TM run on W4C2SiGe (space group P-6m2) finished: volume = 13 Å³ per atom
HSE06+D3(BJ) run on TiSnS3Se (space group Pm) finished: formation energy = -1.0 eV per atom
r²SCAN run on η-Ti3N2 (space group R-3m) finished: formation energy = -1.3 eV per atom
N12 run on NbCo2Zn (space group Fm-3m) finished: density of states within about 0.2 eV of the Fermi level = 0.740 states/eV per atom, mean Fermi velocity = 2.164 10⁵ m/s, spin polarisation near the Fermi level = 49.15 %, largest spin moment on one atom = 0.487 μB
MS-PBEl run on Zn2AlBiO6 (space group R3) finished: volume = 11 Å³ per atom
HISS run on NaRhF6 (space group R-3) finished: calculated band gap = 3.0 eV
GAM run on YHf2TaO8 (space group I-4m2) (remark: doubtful: it includes the strain energy of another functional's geometry) finished: formation energy = -2.6 eV per atom
PBEsol+DMFT run on Nb3Pd (space group Cmmm) finished: calculated band gap = 0.0 eV
r²SCAN run on ScInAlN3 (space group P3m1), +1% equibiaxial strain in (0001) finished: strain normal to the (0001) plane = -0.412 %
PBEsol0 run on Pb2AlNbO6 (space group Fm-3m), strained +3.6% in shear between [001] and [110] finished: calculated band gap = 4.4 eV
HSE06 run on K2NaAuO (space group P4/mmm) finished: formation energy = -0.7 eV per atom
DD-RSH-CAM run on CdZn4Te5 (space group P3m1), -1% biaxial strain in the (0001) plane finished: calculated smallest direct gap = 2.143 eV